compound & system & theory & remark & result \\
\hline
ClF$_3$ on GaN(0001) with 75% of top Ga sites capped by NH$_2$ and 25% by NH$_3$ & molecular adsorbate, areal density 0.95 nm⁻² & r2SCAN+rVV10 & the slab has an unscreened polarization field; at best metastable, as a reacted form is lower in r2SCAN+rVV10 & deformation energy of the surface 0.58 eV; deformation energy of the adsorbate 0.35 eV; interaction energy of the deformed adsorbate and surface -1.92 eV; nonlocal dispersion term of the adsorption energy -0.22 eV; zero-point energy change on adsorption 0.01 eV; highest harmonic wavenumber of the adsorbate 566 cm-1 \\
aniline adsorbed on fluorinated bixbyite In2O3(111), with 10.1 F per nm² & molecular adsorbate, areal density 0.56 nm⁻² & r2SCAN+rVV10 & one of several forms of this termination; a bond of the surface opens & deformation energy of the surface 0.53 eV; deformation energy of the adsorbate 0.10 eV; interaction energy of the deformed adsorbate and surface -2.39 eV; nonlocal dispersion term of the adsorption energy -0.43 eV \\
Mo(C$_6$H$_6$)$_2$ adsorbate on the clean (110) surface of molybdenum & molecular adsorbate, areal density 0.89 nm⁻² & r2SCAN+rVV10 & partly dissociated, with a bond stretched by over 18% & deformation energy of the surface 0.69 eV; deformation energy of the adsorbate 10.39 eV; interaction energy of the deformed adsorbate and surface -15.68 eV \\
RuO$_4$ adsorbate on F-modified α-cristobalite SiO$_2$(101) (F: 4.9 nm⁻²) & molecular adsorbate, areal density 0.61 nm⁻² & r2SCAN+rVV10 & - & deformation energy of the surface 0.01 eV; deformation energy of the adsorbate 0.00 eV; interaction energy of the deformed adsorbate and surface -0.39 eV; nonlocal dispersion term of the adsorption energy -0.21 eV; zero-point energy change on adsorption 0.01 eV; highest harmonic wavenumber of the adsorbate 989 cm-1 \\